Y₂Ga₄ScAlN₈ (space group Amm2, #38) (-2% uniaxial strain parallel to [001]) was studied in HSE06, where its a-axis lattice constant equals 6.878 angstrom, its lattice parameter b equals 6.793 angstrom, its unit cell dimension c equals 8.916 angstrom, its D_calc equals 5.108 g cm⁻³, its average nearest-neighbor distance ⟨d_NN⟩ equals 1.983 angstrom and its distance from scandium to the closest atom in its first coordination shell equals 2.027 angstrom.

Within r2SCAN, SrTiO3 (space group Amm2) is found to have an energy relative to the P4mm phase of 0.000 meV atom⁻¹.

L12 Pt₃Ag (space group Pm3̄m, #221) (+1% axial strain along [110] at fixed cross-section) was studied in WC, where its Fermi velocity averaged over the Fermi surface equals 4.128 10⁵ m/s.

Within r2SCAN, Pb₄Po₃Te (space group Pm3̄m, #221) is found to have a K_0 of 40 GPa.

Mg₄S₂SeTe (space group P4̄m2, #115) was studied in PBEsol+D3(BJ) (remark: doubtful: it includes the strain energy of another functional's geometry), where its formation energy equals -1.20 eV per atom.

Within MS0, GeTiSe₃ (space group R3̄, #148) (remark: doubtful) is found to have a maximum spin magnetic moment on a single atom of 0.822 μB.

Within mBEEF, Hf₄MgGaN₂ (space group P6̄m2, #187) is found to have an average DOS within approximately ±0.2 eV of the Fermi level of 0.394 states/eV per atom.

magnesium aluminium oxide spinel (space group Fd3̄m, #227) (-0.75% uniaxial strain parallel to [111]) was studied in LDA, where its theoretical E_g (direct) equals 5.317 eV.

Within AM05, MnCoSn (space group I4mm) (remark: doubtful: it includes the strain energy of another functional's geometry) is found to have a formation energy of 0.18 eV per atom.

Within r2SCAN, NiAgCu₆ (space group P2/m, #10) (at a pressure of 2.5 GPa) is found to have a theoretical energy gap of 0.00 eV.

Within PET-OMat-S (machine-learned potential), Pt₅Pd (space group P4/mmm, #123) is found to have a V/N of 15.6 Å³/atom.

C8H4N2S2 (space group P21/c) (at 4 GPa) was studied in rVV10, where its direction-averaged hole mass m_h (harmonic mean) equals 1.890 m0.

Within rev-vdW-DF2, FeTeCl₇ (space group P1, #1) (at a pressure of 4 GPa) is found to have a net magnetic moment μ of 0.56 μB/atom.

Sc₄CdCu₂Zn (space group R3̄m, #166) (-0.75% equibiaxial strain in (0001)) was studied in HSEsol+SOC, where its V/N equals 18.2 Å³/atom.

Within HSE06, chalcopyrite copper indium disulfide (at a pressure of 4.5 GPa) is found to have a (V − V_0)/V_0 of -6.093 %.

Within r2SCAN, CaSrSTe (space group R3m, #160) is found to have a direction-averaged hole mass m_h (harmonic mean) of 0.450 m0, a VRH shear modulus G of 29.50 GPa, a VRH-averaged elastic modulus E of 72.68 GPa, an elastic stiffness constant C11 of 80.65 GPa and an elastic stiffness constant C12 of 24.91 GPa.